1. MnGaAlSe4 (R3m, No. 160): PBE+D3(BJ) density of states within about 0.2 eV of the Fermi level 0.241 states/eV per atom, spin polarisation near the Fermi level 19.30 %, largest spin moment on one atom 4.022 μB
2. hexagonal TaSi2: GGA-PBEsol density of states within about 0.2 eV of the Fermi level 0.369 states/eV per atom
3. PtNiGeSi (Pmc21, No. 26), (010)-oriented surface, 11.8 Å film: GGA-PBEsol density of states within about 0.2 eV of the Fermi level 0.483 states/eV per atom
4. PdTe2 (P-3m1), (10-10) surface, 14.2 Å film: r²SCAN density of states within about 0.2 eV of the Fermi level 0.331 states/eV per atom
5. Ag2PdSn (Pmmn): LDA density of states within about 0.2 eV of the Fermi level 0.331 states/eV per atom
6. C11b WSi2, (110)-oriented surface, 4.6 Å film: GGA-PBE density of states within about 0.2 eV of the Fermi level 0.783 states/eV per atom
7. AlSb (Cmcm, No. 63), (110)-oriented surface, 4.2 Å film: GGA-PBEsol (remark: doubtful) density of states within about 0.2 eV of the Fermi level 0.151 states/eV per atom
8. Hf4CN (Cmmm, No. 65), (010)-oriented surface, 15.1 Å film: GGA-PBE density of states within about 0.2 eV of the Fermi level 0.600 states/eV per atom
9. TaWMo (Fmm2, No. 42), (010)-oriented surface, 11.3 Å film: GGA-PBEsol density of states within about 0.2 eV of the Fermi level 0.736 states/eV per atom
10. PdSe (P63/mmc, No. 194), (10-10)-oriented surface, 6.6 Å film: PW91 density of states within about 0.2 eV of the Fermi level 0.481 states/eV per atom
11. V2C (P-3m1, No. 164): GGA-PBE density of states within about 0.2 eV of the Fermi level 0.505 states/eV per atom, mean Fermi velocity 2.252 10⁵ m/s
12. ScPdZnAl (F-43m, No. 216): GGA-PBE density of states within about 0.2 eV of the Fermi level 0.429 states/eV per atom, mean Fermi velocity 5.342 10⁵ m/s, shear modulus (Hill average) 34.06 GPa, Young's modulus (Hill average) 92.52 GPa, elastic constant C11 129.3 GPa, elastic constant C12 98.52 GPa
13. FeNiS4 (P2/m, No. 10), (110)-oriented surface, 5.4 Å film: optB88-vdW (remark: doubtful) density of states within about 0.2 eV of the Fermi level 0.732 states/eV per atom
14. In2GaTe2Se (P3m1, No. 156): GGA-PBEsol density of states within about 0.2 eV of the Fermi level 0.389 states/eV per atom, shear modulus (Hill average) 19.17 GPa, Young's modulus (Hill average) 51.04 GPa, elastic constant C11 77.69 GPa, elastic constant C12 36.95 GPa, elastic constant C13 39.27 GPa
15. NbWSi4 (Cmmm, No. 65), (010)-oriented surface, 16.1 Å film: r2SCAN+rVV10 density of states within about 0.2 eV of the Fermi level 0.313 states/eV per atom
16. D0a TaNi3: LDA density of states within about 0.2 eV of the Fermi level 0.624 states/eV per atom